pair of neutral Ne and Cl atoms in vacuum, lowest state identified, atoms colliding head-on, vs. initial relative kinetic energy; scalar-relativistic r²SCAN (remark: not checked against measurements); distance of closest approach r0 at E = 1 eV: 1.958 Å; distance of closest approach r0 at E = 3 eV: 1.690 Å; distance of closest approach r0 at E = 10 eV: 1.366 Å; distance of closest approach r0 at E = 30 eV: 1.051 Å; distance of closest approach r0 at E = 100 eV: 0.783 Å; distance of closest approach r0 at E = 300 eV: 0.582 Å
Ag (#225), V replacing Ag at the peak of the γ-surface path for a 1/6[11-2] displacement on (111); r2SCAN; Bader charge of V at the site nearest the fault plane: 0.94 e; nearest-neighbour distance of V at the site closest to the fault plane: 2.824 Å; Q_Bader(V), far from the fault: 0.94 e; dNN(V) far from the fault: 2.893 Å; V_rel (far from the fault): -0.8 Å³
amorphous mixed oxide of indium, gallium and zinc in the atomic proportions 2:2:1, O atom (bonded to 2 In and 1 Ga at 1.85 to 2.14 Å), pristine, quenched model 7; LAK on r²SCAN geometries (remark: such values missed their lab check; a learned potential made the glass); ¹⁷O quadrupolar coupling constant C_Q: 5.78 MHz
Al(N(CH3)2)2(CH3) adsorbed on Al-terminated γ-TiAl(110); rev-vdW-DF2 (remark: this method missed its lab check on binding energies); G_ads (harmonic), 10 Pa, 200 °C: -0.99 eV; G_ads (harmonic), 10 Pa, 300 °C: -0.65 eV; G_ads (harmonic), 10 Pa, 400 °C: -0.32 eV
clean Ru(0001), Mo atom (in F5Mo; bonded to 5 F, and to Ru of the surface) of the adsorbed product of the step MoF6 → MoF5* + F*, 0.99 nm⁻² coverage; r²SCAN ΔSCF on r²SCAN+rVV10 geometries (remark: its lab check passed, but had no case like this; its calibration, in a metal, may not carry over; the product may have lower forms; less sure for a transition metal in a compound); Mo 3d5/2 core-level binding energy (CLBE, Fermi-level reference, aligned to one measured peak): 230.01 eV
β-Ga2O3, carbon interstitial defect (C_i), spin state with total moment 0 μB for defect charge 0 and 1 μB for defect charge -1, metastable form of the defect at charge 0; HSE06 (remark: a lower electronic state was found; from an extrapolated curve; such values missed their lab check); Franck–Condon energy EFC in final charge state -1, from the ground-state geometry of initial charge state 0: 5.48 eV
t-HfO2 (100) slab in vacuum (P42/nmc, 8 cation layers), indexed with a = 3.6 Å, b = 3.6 Å, c = 5.2 Å, 2 × (O → 2 F) per 37 Å² surface cell on each side; r²SCAN+rVV10 (remark: the same calculation in HSE06 missed its lab check; it may have no barrier to the lower form; only metastable; the k-mesh can miss a band edge); mean bulk-based ionization potential (IP) of the top and bottom surfaces: 9.97 eV
clean W(110), reaction HfCl4 → HfCl3* + Cl* at a full inhibitor layer of butanoic acid (bound by nPrCOOH → C4H7O* + O* + ½ H2; 4.0 per nm²), 1.48 nm² surface unit cell; rev-vdW-DF2//r²SCAN+rVV10 (remark: not checked against measurements; the inhibitors move aside, over an unknown barrier); adsorbed-product state energy with respect to the isolated reactants: -0.67 eV